Calculated properties

Compound	Space group	System	Functional	Lowest direct exciton binding energy [eV]	Optical gap (lowest bright exciton) [eV]	n_BSE(589 nm)	measured
cubic Li₄Cl₃Br	Pm3̄m	(001) biaxial strain, ε = -1.2%	HSE06+BSE	0.670	6.665	1.902	-
cubic Ar	Pm3̄n	-	HSE06+BSE	2.551	7.407	1.353	Ar (solid, Fm-3m): exciton binding energy = 2.1 eV (Frenkel exciton, gap minus lowest exciton energy), refractive index = 1.29 (at 488 nm, 60 K)